Computed values

| formula | system | functional | remark | log10 of the high-pressure-limit rate constant (cm³ molecule⁻¹ s⁻¹) at 100 °C | log10 of the high-pressure-limit rate constant (cm³ molecule⁻¹ s⁻¹) at 200 °C | log10 of the high-pressure-limit rate constant (cm³ molecule⁻¹ s⁻¹) at 300 °C | log10 of the high-pressure-limit rate constant (cm³ molecule⁻¹ s⁻¹) at 400 °C |
|---|---|---|---|---|---|---|---|
| gas-phase abstraction Rh(EtCp)(chd) + H → Rh(cyclo[C(CHCH3)CHCHCHCH])(chd) + H2 | chd: 1,3-cyclohexadiene | transition-state theory with Eckart tunneling on PBE0-D3(BJ)//ωB97X-D3(BJ) | not checked against measurements | -10.9 | -10.8 | -10.7 | -10.6 |
| the gas-phase silylation Ta(CH3)3Cl2 + SiH4 → Ta(SiH3)(CH3)2Cl2 + CH4 | - | transition-state theory with Eckart tunneling on r2SCAN-D4//ωB97X-D3(BJ) | not checked against measurements | -30.0 | -26.5 | -24.2 | -22.5 |
| CrO2Cl2 + H2O → CrO(OH)2Cl2 (addition, gas phase) | - | transition-state theory with Eckart tunneling on CCSD(T)//ωB97X-D3(BJ) | not checked against measurements; may be far slower at low pressure; its basis overbinds saddles with such heavy atoms, so the barrier is probably too low | -34.3 | -30.0 | -27.2 | -25.1 |
| gas-phase reaction MoOCl4 + SiH(OSiH3)3 → MoO(Si(OSiH3)3)Cl3 + HCl | second reactant: a molecular model of a hydride; surface modeled: silica | transition-state theory with Eckart tunneling on r2SCAN-D4//ωB97X-D3(BJ) (ωB97X-V for some structures) | not checked against measurements | -28.9 | -26.0 | -24.0 | -22.6 |